Calculated properties

Q: What does EAM (force field) give for TiPt3CuAg (#6) (remark: doubtful: it relaxed to a cell whose proportions differ from the given one's by over 8%)?
A: The alloy formation enthalpy from the Cmmm parent compounds TiPt3Ag2 and TiPt3Cu2 is 12.67 meV per atom.